HSE06+SOC run on AlAs0.1875P0.8125/GaP on AlAs0.1875P0.8125(001) finished: conduction band offset (second layer relative to the first layer) = 0.415 eV, valence band offset (first layer relative to the second layer) = -0.521 eV, calculated energy gap of the first layer = 2.15 eV, calculated energy gap of the second layer = 2.04 eV
HSE06+SOC run on AlGaAs (Al fraction 0.3125)–In₀.₀₆₂₅Ga₀.₉₃₇₅As₀.₇₅P₀.₂₅ heterointerface on GaAs(110) finished: conduction band offset (second layer relative to the first layer) = -0.212 eV, valence band offset (first layer relative to the second layer) = -0.0926 eV, calculated energy gap of the first layer = 1.72 eV, calculated energy gap of the second layer = 1.41 eV